Computed values

Q: What does DD-PBE0 on HSE06 geometries give for a nickel atom occupying a zinc lattice site in wurtzite zinc(II) oxide (charge +1, spin 3/2, about C3v symmetry, nucleus: Zn with 4 O at 1.95 to 2.03 Å, 3.25 Å from the atom with the most spin, mean of 6 alike) (remark: the isotropic part lacks core polarization)?
A: The ⁶⁷Zn isotropic hyperfine interaction A_iso is -0.86 MHz and the ⁶⁷Zn dipolar hyperfine coupling T (A∥ = a_iso + 2T) is 0.25 MHz.

Task: estimate the DD-PBE0 on HSE06 geometries result for a phosphorus atom occupying an oxygen lattice site in IGZO (P2/m) (Ga and Zn ordered in rows, charge +2, spin 1/2, on the O site with 2 Ga and 2 Zn at a mean 2.03 Å, about C1 symmetry, nucleus: Zn with 3 O at 1.83 to 1.99 Å and 1 P at 2.30 Å, 2.3 Å from the atom with the most spin) (remark: this charge is never the stable one; the isotropic part lacks core polarization).
Answer: ⁶⁷Zn isotropic hyperfine interaction A_iso 22.6 MHz and ⁶⁷Zn dipolar hyperfine coupling T (A∥ = a_iso + 2T) 12.3 MHz